First-principles data

With ωB97M-V//ωB97X-D3(BJ), we obtain for the gas-phase dissociation Zr(iPr)Cl3⁺ → ZrCl3 + iPr⁺ (remark: not checked against measurements) an energy of dissociation at 0 K of 1.40 eV.
Calculations on the [RuF3(H2O)3]⁺ cation in water (spin-1 octahedral complex) with B3LYP-D4/C-PCM with no outer waters yield an O–H distance for the bond involving the most positive hydrogen atom of 0.976 Å, a zero-point energy correction of 221.6 kJ mol⁻¹ and a co-ordination number of the ruthenium centre of 6.